First-principles data

r2SCAN+U+rVV10 run on triclinic C12H18MnO14S2 [P-1] finished: electron density-of-states effective mass = 3.9 m_e, effective density of states in the conduction band at 300 K = 2e+20 per cm³, separation between the lowest conduction band and the next one of the same spin = 0.29 eV, energy offset to the CBM of the other spin channel = 0.00 eV, mh* (DOS) = 13 m_e, NV (300 K) = 1.2e+21 per cm³